First-principles data

Cu2HgSnSe3Te (space group Cm, #8) | DFT (r2SCAN) | electronic DOS in a window of about ±0.2 eV centered on the Fermi energy: 0.055 states/eV per atom